Calculated properties

| Compound | Symmetry | System | Theory | Remark | Result |
|---|---|---|---|---|---|
| Mo3Co3Al2 | R32 | - | DFT (PBEsol) | - | volume 13.1 Å³/atom |
| Zn2GaPN4 | No. 82 | - | DFT (r2SCAN) | - | formation energy -0.59 eV/atom |
| Mg2Pd | I4/mcm | - | PET-OMAD-S (machine-learned potential) | - | volume 18.7 Å³/atom |
| MgIn8Bi6 | No. 148 | - | DFT (r2SCAN) | - | lattice constant a 8.609 Å; lattice constant c 22.63 Å |
| La2ZnCrO6 | No. 148 | Sb incorporated on the Zn sublattice (SbZn), substituted fraction x = 1/4 | DFT (r2SCAN) | - | lattice constant a 5.608 Å; lattice constant c 13.42 Å; mean distance from the doped site to its 6 nearest neighbours 1.974 Å; change in volume per atom 2.451 % |
| LaPt3Sb(100) surface | No. 107 | 12.5 Å thick layer | HSE12s | doubtful: it includes the strain energy of another functional's geometry | surface energy 1.05 J/m2 |
| Zr4Pd3PtIn8 | No. 139 | - | PET-OMat-S (machine-learned potential) | - | bulk modulus 103 GPa |
| MoCuAl4 | No. 139 | Ge incorporated on the Al sublattice (GeAl), substituted fraction x = 1/16 | DFT (LDA) | - | density of states within about 0.4 eV of the Fermi level 0.213 states/eV per atom |
| FeCuAl(100) surface | No. 129 | 4.4 Å thick layer | DFT (r2SCAN) | - | net magnetic moment 0.96 μB/atom |
| AgInHfS4 | No. 74 | - | DFT (r2SCAN) | - | theoretical widest gap near the Fermi level 1.000 eV; theoretical gap between filled and empty levels 1.000 eV |
| Fe3Ir | - | (100)-cut slab, ~8 Å thick ({0001} of the parent hexagonal lattice), outermost Fe replaced by Mn | DFT (r2SCAN) | - | density of states within about 0.2 eV of the Fermi level 1.228 states/eV per atom; spin polarisation near the Fermi level 3.91 %; largest spin moment on one atom 3.382 μB |
| ZrFe4Au | F-43m | Mn substituting for Fe, 1 in 16 | SevenNet-0 (machine-learned potential) | - | substitution energy 0.08 eV |
| TiCoSi | P-62m | - | DFT (r2SCAN) | - | lattice constant a 5.970 Å; lattice constant c 3.705 Å |
| silver monochloride (AgCl) | No. 160 | (11-20) slab, 6.3 Å thick layer | DFT (r2SCAN) | doubtful: the cells may differ in a second way, such as a distortion that only some of them made, so their differences needn't come from the stated change | surface energy 0.12 J/m2 |
| NbIrCu4 | No. 216 | neutral antisite Cu on the Ir sublattice (CuIr), 24-atom supercell, elemental reference states | MACE-MPA-0 (machine-learned potential) | - | formation energy 0.99 eV |
| Rb2CaThSe4 | No. 10 | neutral missing Se atom (VSe) (next to 1 Ca and 2 Th), 32-atom supercell, elemental reference states | hybrid DFT (HSE06) | doubtful: it includes the strain energy of another functional's geometry | formation energy 4.95 eV |
| Nb3W | No. 123 | - | SOGGA | - | density of states within about 0.4 eV of the Fermi level 1.068 states/eV per atom |
| Ti2Se3 | No. 148 | Sn incorporated on the Ti sublattice (SnTi) (site 3 of 3), 25% Sn doping | mBEEF | doubtful: the average over energy may be far from the value at the Fermi level itself, and can even change the other way | density of states within about 0.4 eV of the Fermi level 0.597 states/eV per atom |
| Hf2Pt9Ga | P4/mmm | neutral Pt vacancy (site 1 of 4), 24-atom cell, from the pure elements | rev-vdW-DF2 | doubtful: it includes the strain energy of another functional's geometry | formation energy 1.45 eV |
| ZnInGa3 | No. 1 | - | r2SCAN+SOC | - | density of states within about 0.4 eV of the Fermi level 0.331 states/eV per atom |
| SnSi10C | No. 6 | neutral missing C atom (VC), calculated in a cell of 48 atoms | DFT (r2SCAN) | - | mean outward shift of the defect site's first shell of neighbours -0.077 Å; largest shift of a host atom 1.566 Å |
| Zr4ZnC2Bi | P-6m2 | neutral Zr-on-Bi antisite, 32-atom cell | hybrid DFT (HSE06) | - | density of states within about 0.4 eV of the Fermi level 0.507 states/eV per atom |
| Zr3TiSeTe7 | P3m1 | neutral Ti-on-Te antisite (site 6 of 7), 36-atom cell | HSE06+D3(BJ) | - | density of states within about 0.4 eV of the Fermi level 0.429 states/eV per atom |
| KTlI2(11-20) surface | No. 166 | 7.4 Å thick layer | DFT (PBEsol) | - | theoretical band gap 2.43 eV |